Calculated properties

According to PBEsol on HSE06 geometries, a nitrogen interstitial defect in monoclinic zirconium dioxide (space group P21/c) (charge -2, spin 1/2, about C1 symmetry, nucleus: Zr with 7 O at 2.10 to 2.44 Å and 1 N at 2.17 Å, 2.17 Å from the atom with the most spin) (remark: this charge is never the stable one; the isotropic part lacks core polarization) has a ⁹¹Zr anisotropic hyperfine coupling constant b (A∥ = a + 2b) of -1.79 MHz. At the HSE06 level, a zirconium-site vacancy in HZO (space group Pc) (polar orthorhombic phase, Hf and Zr in alternate (001) planes, charge -1, spin 1/2, about C1 symmetry, nucleus: Zr with 7 O at 2.09 to 2.32 Å, 2.98 Å from the atom with the most spin) (remark: the state is in doubt; the isotropic part lacks core polarization) shows a ⁹¹Zr anisotropic hyperfine coupling constant b (A∥ = a + 2b) of -4.13 MHz.